a-SiO₂ with OH coverage of 4.1 nm⁻², C atom (in C12H28HfO4; bonded to 3 H and C; one of 8 alike) of reacted Hf(OiPr)4 (split into C9H21HfO3 (on O) and C3H7O (on Si)), coverage 0.34 × 10¹⁴ cm⁻²; PBEsol ΔSCF on r²SCAN+rVV10 geometries (remark: its lab check passed, but had no case like this; one small patch, and a learned potential made the glass; the surface is metastable, as it has a lower form; other products may be lower); core-level C 1s binding energy (from the vacuum level of the adsorbate-free surface, calibrated to one measured line): 290.05 eV
hydroxyl-terminated α-Al₂O₃(0001) at a bridging OH coverage of 15.3 nm⁻², C atom (bonded to H, 2 C and Mg; one of 2 alike) of intact adsorbed Mg(EtCp)2, coverage 0.73 × 10¹⁴ cm⁻²; HSE06 ΔSCF on r²SCAN+rVV10 geometries (remark: its lab check passed, but had no case like this; partly dissociated, with a bond stretched by over 18%); core-level C 1s binding energy (from the vacuum level of the adsorbate-free surface, calibrated to one measured line): 286.45 eV
Si(100)-(2×1) slab with one OH at the same end of every dimer in a row and one H at the opposite end, C atom (bonded to 3 H and C; one of 4 alike) of intact adsorbed Hf(NEtMe)4, coverage 0.42 × 10¹⁴ cm⁻²; PBEsol ΔSCF on r²SCAN+rVV10 geometries (remark: its lab check passed, but had no case like this; the surface is metastable, as it has a lower form; at best metastable, as a reacted form is lower); core-level C 1s binding energy (from the vacuum level of the adsorbate-free surface, calibrated to one measured line): 289.48 eV